DFT results

Compound; Symmetry; Case; Method; Remark; Log10 of the solubility in Ar atoms per host atom (100 °C); Log10 of the solubility in Ar atoms per host atom (400 °C); Log10 of the solubility in Ar atoms per host atom (800 °C)
cobalt metal; Fm-3m, #225; Ar–vacancy complex, ferromagnetic, vacancies at their equilibrium concentration, Ar at 1 bar, compounds excluded; PBEsol on rescaled RPBE geometries; not checked against measurements; -107.2; -62.1; -41.2
titanium; P63/mmc, #194; interstitial Ar (Ar_i), p(Ar) = 1 bar, compound formation neglected; r2SCAN+rVV10 on rescaled r2SCAN geometries; not checked against measurements; -87.8; -51.8; -35.0